Calculations on the etch step (*O)3Si(CH3) + H2O(g) → (*O)3Si(OH) + CH4(g) (H2O replacing CH3) on α-cristobalite SiO2(101) with 4.9 Si-CH3 per nm² (1.63 nm² cell) with transition-state theory on HSE06-D3(BJ)//r²SCAN+rVV10 with a CCSD(T) cluster correction (remark: r2SCAN+rVV10 missed its lab check on barriers) yield a log10 of the reaction rate per free site in s⁻¹ from the gas phase at 1 Torr and 25 °C of -35.4, a log10 of the reaction rate per free site in s⁻¹ from the gas phase at 1 Torr and 250 °C of -19.4, a log10 of the reaction rate per free site in s⁻¹ from the gas phase at 1 Torr and 600 °C of -10.8, a log10 of the rate constant in s⁻¹ for passage from the adsorbed state through the TS at 25 °C of -29.5 and a log10 of the rate constant in s⁻¹ for passage from the adsorbed state through the TS at 250 °C of -11.8. Calculations on the etch step (*Si)(*SiH)2SiH + H2(g) → (*SiH)2SiH2 + *SiH (H2 breaking the Si-Si back bond) on H-Si(110) surface with each top Si atom singly terminated (1.25 nm² cell) with transition-state theory on rev-vdW-DF2//r²SCAN+rVV10 (remark: r2SCAN+rVV10 missed its lab check on barriers) yield a log10 of the reaction rate per free site in s⁻¹ from the gas phase at 1 Torr and 25 °C of -40.0, a log10 of the reaction rate per free site in s⁻¹ from the gas phase at 1 Torr and 250 °C of -20.8 and a log10 of the reaction rate per free site in s⁻¹ from the gas phase at 1 Torr and 600 °C of -10.6. Calculations on the reaction SiH3CH3(g) → SiH3* + CH3* (dissociative adsorption; SiH3 goes to the Ge atom and CH3 to the Si atom) at the two atoms of one dimer (bare Si and bare Ge) on H-terminated Si(001)-(2×1) except at the reaction site (2.36 nm² cell) with transition-state theory on r²SCAN+rVV10 (remark: this method missed its lab check on barriers) yield a log10 of the reaction rate per free site in s⁻¹ from the gas at 1 Torr and 400 °C of -5.3, a log10 of the reaction rate per free site in s⁻¹ from the gas at 1 Torr and 600 °C of -3.7, a log10 of the reaction rate per free site in s⁻¹ from the gas at 1 Torr and 800 °C of -2.7, a log10 of the reaction rate per free site in s⁻¹ from the gas at 1 Torr and 1000 °C of -1.9, a common logarithm of the rate constant in s⁻¹ for the adsorbed reactant to cross the barrier at 400 °C of 1.7 and a common logarithm of the rate constant in s⁻¹ for the adsorbed reactant to cross the barrier at 600 °C of 4.1.